Computed values

Within LDA on PBEsol geometries, antisite disorder in TiSi (space group Pnma) (long-range order parameter 0.90, where 1 is ordered and 0 random, begun with parallel moments) (remark: relaxed without spin) is found to have a density of states at the Fermi level of 0.50 states/(eV atom) and an energy per atom relative to the perfect crystal of 0.145 eV per atom. amorphous Ru35Mo65 (melt-quenched) was studied in r2SCAN on PBEsol geometries (remark: not fully relaxed; a learned potential made the glass), where its N(E_F) equals 0.86 states/(eV atom). A free-standing (100) nanofilm (thickness 1.35 nm) of HfN (space group Fm-3m) (thickness of 6 atomic planes) was studied in PBEsol on rescaled r2SCAN geometries, where its density of states at the Fermi level equals 0.252 states/(eV atom). Within LDA on PBEsol geometries, randomly placed Ni atoms on Ta sites in Ta (space group Im-3m) (3.0 per 100 lattice sites) is found to have a density of states at the Fermi level of 1.1 states/(eV atom). Randomly placed Ag atoms on Mo sites in Mo (space group Im-3m) (6.0 per 100 lattice sites) was studied in DFT-PBEsol, where its density of states at the Fermi level equals 0.62 states/(eV atom). Within LDA on PBEsol geometries, randomly placed W atoms on Ni sites in NiSi2 (space group Fm-3m) (12.1 per 100 lattice sites, or 36% of the Ni sites) (remark: many defects may have changed form on relaxing; a cell changed shape, which a film might not allow; not fully relaxed) is found to have a density of states at the Fermi level of 0.29 states/(eV atom). A free-standing (0001) nanofilm (thickness 1.25 nm) of Pd₂Si (space group P-62m) (7 atomic layers thick, both Pd/Si surface layers 1.75 Å above the subsurface Pd/Si layer as cut) was studied in DFT-r2SCAN, where its density of states at the Fermi level equals 0.104 states/(eV atom). A free-standing (10-10) nanofilm (thickness 0.8 nm) of Pt₂Al₃ (space group P-3m1) (7 atomic planes thick, aluminum outermost on each side) was studied in PBEsol on rescaled r2SCAN geometries, where its density of states at the Fermi level equals 0.133 states/(eV atom). A free-standing (11-20) nanofilm (thickness 1.05 nm) of Pd₂Al₃ (space group P-3m1) (thickness of 5 atomic planes) was studied in RPBE on rescaled r2SCAN geometries, where its density of states at the Fermi level equals 0.335 states/(eV atom). Within LDA on PBEsol geometries, antimony atoms randomly occupying ruthenium lattice sites in Ru (space group P6₃/mmc) (12.0 defects per 100 lattice sites) is found to have a density of states at the Fermi level of 0.85 states/(eV atom). Niobium atoms randomly occupying rhodium lattice sites in Rh (space group Fm-3m) (12.0 defects per 100 lattice sites) was studied in LDA on PBEsol geometries, where its density of states at the Fermi level equals 1.1 states/(eV atom). An unsupported nanowire of diameter 0.99 nm with its axis along [110], made of Os₂Al₃ (space group I4/mmm) (Al₁₅Os₁₀ per period, 25 atoms in total) was studied in RPBE on rescaled r2SCAN geometries (remark: partly reconstructed from the ideal cut; functionals differ widely on its moments), where its density of states at the Fermi level equals 0.743 states/(eV atom). Randomly placed Cu atoms on Ta sites in TaC (space group Fm-3m) (12.0 per 100 lattice sites, or 24% of the Ta sites) was studied in LDA on PBEsol geometries (remark: not fully relaxed), where its density of states at the Fermi level equals 0.38 states/(eV atom). Randomly placed Mo atoms on Sc sites in Al3Sc (space group Pm-3m) (2.9 per 100 lattice sites, or 12% of the Sc sites) was studied in r2SCAN on PBEsol geometries, where its density of states at the Fermi level equals 0.32 states/(eV atom). Within PBEsol on rescaled r2SCAN geometries, a free-standing (001) nanofilm (thickness 1.19 nm) of Mo₂N (space group I4₁/amd) (thickness of 18 atomic planes) is found to have a density of states at the Fermi level of 0.628 states/(eV atom). A free-standing (001) nanofilm (thickness 2.95 nm) of NbAs (space group I4₁md) (20-atomic-layer slab, asymmetric termination, ordered N adsorption on the Nb-terminated top side at a coverage of 8.3 × 10¹⁴ atoms/cm²) was studied in DFT-r2SCAN, where its DOS(E_F) normalised by the number of atoms in the conductor equals 0.220 states/(eV atom). Titanium atoms randomly occupying aluminum lattice sites in IrAl (space group Pm-3m) (concentration 24% on the aluminum sublattice, 11.8 per 100 sites overall) was studied in r2SCAN on PBEsol geometries (remark: a cell changed shape, which a film might not allow), where its density of states at the Fermi level equals 0.25 states/(eV atom). A free-standing (110) nanofilm (thickness 1.06 nm) of AuAl₂ (space group Fm-3m) (thickness of 5 atomic planes) was studied in RPBE on rescaled r2SCAN geometries, where its density of states at the Fermi level equals 0.423 states/(eV atom). An unsupported nanowire of diameter 0.45 nm with its axis along [0001], made of Al₃Ir (space group P6₃/mmc) (Al₆Ir₂ per period, 8 atoms in total) was studied in PBEsol + non-self-consistent spin-orbit coupling on rescaled r2SCAN geometries (remark: partly reconstructed from the ideal cut; run without spin, though it may be magnetic), where its density of states at the Fermi level equals 0.923 states/(eV atom). Within r2SCAN on PBEsol geometries, platinum atoms randomly occupying nickel lattice sites in NiAl (space group Pm-3m) (concentration 12% on the nickel sublattice, 6.1 per 100 sites overall) is found to have a density of states at the Fermi level of 0.38 states/(eV atom). Within DFT-r2SCAN, an unsupported nanowire of diameter 1.54 nm with its axis along [001], made of HfSi₂ (space group Cmcm) (Hf₁₄Si₂₈ per period, 42 atoms in total) (remark: partly reconstructed from the ideal cut) is found to have a density of states at the Fermi level of 0.253 states/(eV atom). Within LDA on PBEsol geometries, amorphous Ru₇₂Mo₁₈N₁₀ (a-Ru₇₂Mo₁₈N₁₀) (quenched from the melt) (remark: a learned potential made the glass) is found to have a N(E_F) of 0.85 states/(eV atom). Rhenium atoms randomly occupying copper lattice sites in CuAl₂ (space group I4/mcm) (concentration 36% on the copper sublattice, 11.9 per 100 sites overall) was studied in r2SCAN on PBEsol geometries (remark: not fully relaxed), where its density of states at the Fermi level equals 0.38 states/(eV atom). Within LDA on PBEsol geometries, randomly distributed Al vacancies in Ni₃Al (space group Pm-3m) (defect concentration 23% on the Al sublattice, 5.8 per 100 sites overall, FM starting configuration) (remark: any ferromagnetism of this host is weak, and may not be real) is found to have a density of states at the Fermi level of 1.1 states/(eV atom).